Compound & Space group & Method & ρ [g/cm³] & D(E$_{F}$) [per eV per atom] \\
\hline
Tm$_{3}$Sb & P4$_{2}$/n & r2SCAN & 9.28 & 0.78 \\